Computed values

## gas-phase reaction MoCl4(NCMe)2 + H2 → MoHCl3(NCMe)2 + HCl, NCMe: acetonitrile
transition-state theory on r2SCAN-D4//PBE0-D3(BJ) results
remark: not checked against measurements; oxidative addition wasn't searched
decadic logarithm of the rate per molecule (s⁻¹) at T = 200 °C with 100 Pa of the co-reactant: -10.0
decadic logarithm of the rate per molecule (s⁻¹) at T = 300 °C with 100 Pa of the co-reactant: -7.5
decadic logarithm of the rate per molecule (s⁻¹) at T = 400 °C with 100 Pa of the co-reactant: -5.8

## amorphous ternary oxide containing indium and zinc in a mole ratio of 1 to 5, Zn atom (neighbours O at 1.93, 1.98, 2.02 and 2.40 Å; nearest metal Zn at 2.98 Å; 2.41 Å from the defect) at interstitial H (charge +1; as a hydroxyl; nearest metals Zn at 2.3 Å, Zn at 2.4 Å, Zn at 2.5 Å, Zn at 2.6 Å and Zn at 3.1 Å)
LAK ΔSCF on r2SCAN geometries results
remark: not checked against measurements; a learned potential made the glass; without the cell's charged background, about 0.2 eV higher per unit of positive charge
Zn 2p core-level binding energy shift relative to the Zn average in the defect-free film: 0.84 eV

## H-substituted rutile GeO₂ (P42/mnm) ([H] = 1.5×10²¹ cm⁻³, 2.08% of O sites), periodic array of neutral dopants, at the undoped r2SCAN lattice, no spin-orbit coupling
r2SCAN results
remark: not checked against measurements; the mass is rough, as the band is strongly mixed
Fermi-surface band velocity as a fraction of the undoped band's, corrected for folding by the dopant superlattice: 0.63

## atomic O on the Si-terminated C49-TiSi2(021) surface, axes a < c < b, 1.2 O atoms/nm², most stable site
BEEF-vdW on rescaled rev-vdW-DF2 geometries results
remark: the same calculation in rev-vdW-DF2 missed its lab check on pure metals; the real surface would probably be partly covered by its own adatoms
adsorption energy of O relative to H₂O(g) − H₂(g) (negative = exothermic): -1.20 eV

## tetragonal SrTiO3 (I4/mcm), Mg on Ti's site, net spin 0 μB at charge 0 and 1 μB at charge -1, in a metastable form at charge -1
HISS results
remark: one charge is never the lowest (negative U); one vibration describes it poorly; depends on the cell's size; may include a distortion of the host itself; from an extrapolated curve; such barriers missed their lab check, and real ones can be far lower
classical electron trapping barrier from configuration-coordinate potential energy curves, defect charge 0 before capture: 0.34 eV
Marcus barrier for electron capture in charge state 0: 0.18 eV
Marcus barrier for hole capture in charge state -1: 0.50 eV

## monoclinic hafnium(IV) oxide, tantalum–sulfur complex (Ta(Hf)–S(O)), charge 0, spin 1/2, on the O site with 3 Hf at a mean 2.08 Å, about C1 symmetry, nucleus: Hf with 7 O at 2.04 to 2.23 Å, 3.49 Å from the atom with the most spin
HSE06 results
Voronoi spin population of the atom: 0.005 electrons
d-projected spin magnetization within the atom's PAW sphere: 0.005 electrons

## polar orthorhombic (Pca21) Hf0.5Zr0.5O2 with Be on 3.12% of the cation sites and compensating vacancies on 1.56% of the O sites, clamped to the polar phase's (111) plane at +2% biaxial strain, in its own lowest orientation, one quasi-random Zr16Hf15BeO63 cell
r2SCAN+rVV10 results
Bader charge of Be (average): 1.75 e
Bader charge of Hf (average): 2.73 e
Bader charge of Zr (average): 2.69 e
Bader charge of O (average): -1.36 e

## amorphous In-Zn oxide (In:Zn = 2:1), In atom (bonded to 5 O; 3.90 Å from the defect) at interstitial H (charge +1; as a hydroxyl; nearest metals Zn at 2.3 Å, In at 2.6 Å, In at 2.7 Å, In at 2.8 Å and In at 3.0 Å)
HSE06 on r2SCAN geometries results
remark: such values missed their lab check, which had only other elements; a learned potential made the glass
¹¹⁵In quadrupolar coupling constant C_Q: 212 MHz

## Ir(111)-(2×2) with 0.25 ML of O in fcc sites, Cl atom (in ClSn; bonded to Sn) of reacted SnCl4 (split into ClSn (on Ir) and 3 × Cl (on Ir)), coverage 0.98 per nm²
r2SCAN ΔSCF on r2SCAN+rVV10 geometries results
remark: its lab check passed, but had no case like this; other products may be lower
BE(Cl 2p3/2) relative to the Fermi edge with single-line experimental calibration: 197.74 eV

## copper dialuminide (I4/mcm, no. 140), yttrium dopant on a copper site (Y(Cu))
r2SCAN results
magnetic moment on the Y atom: 0 μ_B
relaxation volume ΔV_rel: 28.7 Å³
shortest Y-Cu interatomic distance: 2.61 angstrom
shortest Y-Al interatomic distance: 2.74 angstrom

## α-cristobalite SiO₂(101) surface with 4.9 single silanols/nm², etch step (*O)3Si(NH2) + H2O(g) → (*O)2Si(NH2)(OH) + *OH (H2O breaking the Si-O back bond), 1.63 nm² cell
HSE06-D3(BJ)//r2SCAN+rVV10 with a CCSD(T) cluster correction results
remark: r2SCAN+rVV10 missed its lab check on barriers
activation energy Ea with respect to the adsorbed reactant state: 1.86 eV

## wurtzite GaN (P63mc), interstitial P, neutral, 1 unpaired electron, 1e20 defects/cm³, averaged over directions
r2SCAN + T-matrix and Boltzmann transport results
remark: this method missed its lab check; leaves out scattering by the defect's spin or reorientation
kL (T = 200 K): 141 W/m-K
kL (T = 400 K): 79.0 W/m-K
kL (T = 600 K): 58.2 W/m-K

## Ni(CH2CHCH2)Cp adsorbed on Ni-terminated δ-Ni2Si(100) (axes b < a < c) precovered with 7.6 H per nm², 1.05 nm² cell
optB88-vdW//rev-vdW-DF2 results
remark: the same calculation in rev-vdW-DF2 missed its lab check on clean surfaces
ΔEf (ref. gaseous Ni(C3H5)(C5H5)): -1.78 eV

## NH₃-assisted hydrolysis of the Si–Si bond in the silicon cluster model SiH(OH)₂-SiH₃ in aqueous solution, 3 further explicit waters, etchant at 1 mol/L, associative path
ωB97M-V/C-PCM//B3LYP-D4 results
remark: this method missed its lab check; in ωB97M-V/SMD it lies below a neighboring minimum, so is no barrier from that side
first transition-state free energy referenced to the reactants at infinite separation (silicon–oxygen bond formation, 25 °C): 46.5 kJ mol⁻¹
ΔG‡(TS2, H transfer) measured from the separated reactants at 25 °C: 48.3 kJ mol⁻¹

## gas-phase proton-transfer reaction GeH(OH)₃ + H₂O → Ge(OH)₄ + H₂
PBE0-D3(BJ)//ωB97X-D3(BJ) results
298 K reaction enthalpy: -31.4 kJ mol⁻¹

## boron nitride (F4̄3m, no. 216), PKA on the B sublattice, bonded to 4 N, 184-atom cell at 0 K, kicked along [-1 0.15 0.55], 46° from pointing at a bonded neighbour, on a line that passes 0.7 Å from the N atom 2.9 Å ahead
r2SCAN molecular dynamics results
peak displacement of the struck atom (35.7 eV recoil): 2.11 angstrom
peak displacement of the struck atom (42.8 eV recoil): 2.19 angstrom
peak displacement of the struck atom (51.4 eV recoil): 2.27 angstrom
peak displacement of the struck atom (61.6 eV recoil): 2.36 angstrom
peak displacement of the struck atom (74 eV recoil): 2.69 angstrom
peak displacement of the struck atom (88.7 eV recoil): 3.33 angstrom

## the reaction Sc(N(CH3)2)3(g) + 3/2 Si2Cl6(g) → ScSi(s) + 2 SiCl4(g) + 3 CH3NCH2(g) + H2(g) + HCl(g)
optB88-vdW//rev-vdW-DF2 results
remark: this method missed its lab check, putting depositions too far uphill
E_elec(products) − E_elec(reactants): 3.63 eV
ΔG at 200 °C with each gas at 1 bar: 0.25 eV
ΔG at 300 °C with each gas at 1 bar: -0.34 eV
ΔG at 400 °C with each gas at 1 bar: -0.94 eV

## iPrOH adsorbed on Si(111), with one CH3 on each top Si atom, coverage 0.87 per nm², intact
r2SCAN+rVV10 results
net QTAIM charge of the adsorbate: -0.01 e
vacuum level shift upon adsorption: 0.05 eV

## gallium monophosphide (F4̄3m, no. 216), gallium vacancy in the core of the 30° Ga-core Shockley partial, Burgers vector 1/6⟨112⟩, line along ⟨110⟩, glide plane (111), core structure: glide set, with its core atoms paired along the line, one defect per 15.4 Å of line
HSE06 on r2SCAN geometries results
remark: the same calculation in r2SCAN missed its lab check in Si; includes the potential of a charged line, which depends on the cell
Eb to the dislocation (Eb > 0 attractive), EF at midgap, q_core = -1, q_bulk = -2: 2.05 eV

## amorphous ternary oxide containing indium and zinc in a mole ratio of 1 to 2, Zn atom (bonded to 4 O; 3.33 Å from the defect) at interstitial H (charge +1; as a hydroxyl; nearest metals Zn at 2.2 Å, Zn at 2.5 Å, In at 2.6 Å, In at 2.6 Å and In at 2.8 Å)
r2SCAN results
remark: such values missed their lab check; a learned potential made the glass
⁶⁷Zn quadrupolar coupling constant C_Q: -8.5 MHz
EFG asymmetry parameter η: 0.67

## a-InGaZnO (In:Ga:Zn = 3:2:1), In atom (neighbours O at 2.05, 2.11, 2.11, 2.13 and 2.28 Å; nearest metal Ga at 2.84 Å; 2.27 Å from the defect) at an O vacancy (charge +2; the missing O was bonded to 1 In, 2 Ga and 1 Zn; nearest metals In at 2.3 Å, Ga at 2.3 Å, Ga at 2.4 Å, Zn at 2.9 Å and Ga at 3.0 Å)
LAK ΔSCF on r2SCAN geometries results
remark: not checked against measurements; a learned potential made the glass; without the cell's charged background, about 0.2 eV higher per unit of positive charge
In 3d core-level binding energy shift relative to the In average in the defect-free film: 0.49 eV

## amorphous In-Ga-Zn oxide (In:Ga:Zn = 1:4:1), In atom (bonded to 5 O; to 6 O without the defect; 2.36 Å from the defect) at an O vacancy (charge +2; the missing O was bonded to 1 In, 2 Ga and 1 Zn; nearest metals In at 2.4 Å, Ga at 2.5 Å, Zn at 2.7 Å, Ga at 2.8 Å and Zn at 3.2 Å)
r2SCAN results
remark: not checked against measurements; a learned potential made the glass; includes a lasting rearrangement of the glass; without the cell's charged background, about 0.2 eV higher per unit of positive charge; with the core hole its sign may differ
initial-state In 1s core-level shift (CLS) from the mean In binding energy in the defect-free film: 0.29 eV
initial-state In 1s core-level binding energy shift relative to the same atom in the defect-free structure: 0.32 eV

## cation-codoped polar orthorhombic HfO₂ containing Y (6.25% of cation sites) and Nb (6.25% of cation sites), (001) film at 0% biaxial strain, one quasi-random Hf28Y2Nb2O64 cell, uniform polarization reversal with oxygen crossing the cation planes, through Pbcm
HSE06 on r2SCAN+rVV10 geometries results
calculated energy gap (at the transition state): 4.73 eV

## Al₃GaP₄ (P4̄3m, no. 215), vanadium dopant on a gallium site, an ordered alloy
r2SCAN with HSE06 band edges results
remark: this method missed its lab check on levels
ZPL energy for electron capture by the +1 charge state: 1.98 eV
relaxation energy for electron capture in charge state +1: 0.18 eV
average phonon energy ⟨ħω⟩ for electron trapping at a defect of charge +1: 46 meV
S (Huang–Rhys, lower bound) for e⁻ capture at q = +1: 3.8
classical electron capture barrier ΔEb (initial charge +1): 4.61 eV
luminescence band width at 300 K for capture of an electron by the defect with charge +1: 0.25 eV

## tetragonal (P42/nmc) HfO2 with Al on 6.25% of the cation sites and W on 3.12% of the cation sites, stress-free, one quasi-random Hf29Al2WO64 cell
r2SCAN results
remark: not checked against measurements; the tetragonal cell is distorted, and is tetragonal only on average
minimum pseudocubic lattice parameter: 5.043 angstrom
intermediate pseudocubic lattice constant: 5.073 angstrom
maximum pseudocubic lattice parameter: 5.238 angstrom

## Ru(0001)-(2×2)-O (hcp hollow, 1/4 ML), band of the symmetric C-H stretch of CH3 bonded to Si (3 modes per cell) at the reacting site after the step SiMe3(NMe2) → SiMe3* + NMe2*, 1.0 nm² cell
r2SCAN+rVV10 results
remark: not checked against measurements; the product may have lower forms
infrared band strength per cell for out-of-plane polarisation: 4.3 km/mol

## Langmuir–Hinshelwood reaction between HfF₂* and H* giving HfF* and HF* on Si-terminated HfSi(210) (axis convention b < c < a)
rev-vdW-DF2 results
Hf-F separation at the saddle point for the dissociating bond: 3.51 angstrom
F-H bond length in the transition state (forming bond): 1.18 angstrom
ν_imag of the transition state (magnitude, slab frozen): 891 cm^-1
total net Bader charge of the adsorbed species in the TS geometry: 0.07 e
ZPVE correction to the forward barrier height: -0.07 eV

## zircon-type ZrSiO₄, lead dopant on a zirconium site (Pb(Zr))
G₀W₀@r2SCAN + r2SCAN relaxation energies results
remark: spin-orbit coupling matters here, and is left out; may be too deep; a charge may not be stable; the host's gap may be too narrow; not converged with the cell's size; not checked against measurements
(0/1-) acceptor level above the valence band: 3.66 eV
(1-/2-) double acceptor level above the valence band: 3.67 eV

## CH₃NH* → CH₂NH* + H* step on the (001) face of Al/Cu-terminated η2-CuAl, indexed with b < c < a
harmonic transition-state theory on rev-vdW-DF2 results
remark: this method missed its lab check on barriers; the saddle is mainly another motion than the bond's breaking
log₁₀ of the forward rate constant kf (s⁻¹) at 200 °C: 1.3
log₁₀ of the forward rate constant kf (s⁻¹) at 300 °C: 3.4
log₁₀ of the forward rate constant kf (s⁻¹) at 400 °C: 4.8
log10 kb (s⁻¹ per site, unit coverages) at 300 °C: 5.5

## aqueous [Ta(C6H12NO3)(OH)2], distorted octahedral, singlet, ligand bound by 3 alcohol O and 1 amine N; ligand, in any protonation state: triethanolamine
B3LYP-D4/C-PCM with no outer waters results
harmonic frequency of the highest-energy normal mode: 3817 cm^-1

## clean Al-adatom AlN(0001)-(2×2) surface, reaction N2H4(g) → NH2* + NH2* (dissociative adsorption; NH2 goes to the Al adatom and NH2 to the Al rest atom) at an adatom and the nearest rest atom (bare Al and bare Al), 1.00 nm² cell
RPBE//r2SCAN+rVV10 results
remark: r2SCAN+rVV10 missed its lab check on barriers
ΔE‡ measured from the infinitely separated reactants: -0.62 eV
reverse barrier: 3.54 eV

## bixbyite diindium trioxide, palladium dopant on an indium site (Pd(In)), on the In site with 6 O neighbours at a mean 2.18 Å, net spin 0 μB at charge +1 and 1 μB at charge 0
HISS results
remark: the host also self-traps holes; such values missed their lab check
PL FWHM (0 K, hole capture, initial charge 0): 0.56 eV